Calculations on monoclinic Ta2MoO6 in C2/m with r2SCAN+D3(BJ)-ATM yield a mean density of states in a window of roughly ±0.4 eV centred on EF of 0.404 states/eV per atom, a spin polarization near EF of 5.04 % and a maximum spin magnetic moment on a single atom of 2.033 Bohr magnetons.

Calculations on Na substituting for Au (next to 10 Au and 2 Sn) in Au5Sn in R32 (1 in 20) with PET-OMAD-S (machine-learned potential) yield a ΔE_sub of -0.51 eV.